Calculated properties

MgHfO3 in R-3, free holes / HSE06 + SOC / thermopower at 600 K for a doping level of 1e+18 cm⁻³: 876 uV/K / thermopower at 600 K for a doping level of 1e+19 cm⁻³: 677 uV/K / thermopower at 600 K for a doping level of 1e+20 cm⁻³: 479 uV/K / thermopower at 600 K for a doping level of 1e+21 cm⁻³: 279 uV/K
TlDyTe2 in R-3m, mobile electrons / HSE06 / thermopower at 600 K for a doping level of 1e+18 cm⁻³: -676 uV/K / thermopower at 600 K for a doping level of 1e+19 cm⁻³: -478 uV/K / thermopower at 600 K for a doping level of 1e+20 cm⁻³: -281 uV/K / thermopower at 600 K for a doping level of 1e+21 cm⁻³: -97 uV/K
triclinic BiTaO4, free holes / r2SCAN + SOC / thermopower at 600 K for a doping level of 1e+18 cm⁻³: 666 uV/K / thermopower at 600 K for a doping level of 1e+19 cm⁻³: 468 uV/K / thermopower at 600 K for a doping level of 1e+20 cm⁻³: 272 uV/K / thermopower at 600 K for a doping level of 1e+21 cm⁻³: 96 uV/K
LuAlO3 perovskite, mobile electrons / r2SCAN + SOC / thermopower at 600 K for a doping level of 1e+18 cm⁻³: -670 uV/K / thermopower at 600 K for a doping level of 1e+19 cm⁻³: -473 uV/K / thermopower at 600 K for a doping level of 1e+20 cm⁻³: -284 uV/K / thermopower at 600 K for a doping level of 1e+21 cm⁻³: -129 uV/K
GaTe in R-3m, mobile electrons / r2SCAN + SOC (remark: The undoped crystal's own electrons and holes change the coefficient by 10 μV/K or more up to 10¹⁸ per cm³ at 600 K and up to 10¹⁹ at 900 K, and the second set's often at heavier doping and lower temperature too. Those values hang on the gap, and on giving electrons and holes the same relaxation time. r2SCAN usually makes a gap too narrow. HSE06 gives these bands a gap of 0.70 eV) / thermopower at 600 K for a doping level of 1e+18 cm⁻³: -293 uV/K / thermopower at 600 K for a doping level of 1e+19 cm⁻³: -312 uV/K / thermopower at 600 K for a doping level of 1e+20 cm⁻³: -138 uV/K
KAu(SO4)2 in C2/c, mobile electrons / r2SCAN + SOC (remark: The electrons are so heavy that they may hop rather than move in bands, which the calculation assumes) / thermopower at 600 K for a doping level of 1e+18 cm⁻³: -797 uV/K / thermopower at 600 K for a doping level of 1e+19 cm⁻³: -598 uV/K / thermopower at 600 K for a doping level of 1e+20 cm⁻³: -399 uV/K / thermopower at 600 K for a doping level of 1e+21 cm⁻³: -195 uV/K
CuBC4N4 in P-43m, free holes / r2SCAN + SOC (remark: The holes are so heavy that they may hop rather than move in bands, which the calculation assumes) / thermopower at 600 K for a doping level of 1e+18 cm⁻³: 869 uV/K / thermopower at 600 K for a doping level of 1e+19 cm⁻³: 670 uV/K / thermopower at 600 K for a doping level of 1e+20 cm⁻³: 472 uV/K / thermopower at 600 K for a doping level of 1e+21 cm⁻³: 274 uV/K
CdGa4As4S in R3m, mobile electrons / HSE06 + SOC / thermopower at 600 K for a doping level of 1e+18 cm⁻³: -258 uV/K / thermopower at 600 K for a doping level of 1e+19 cm⁻³: -103 uV/K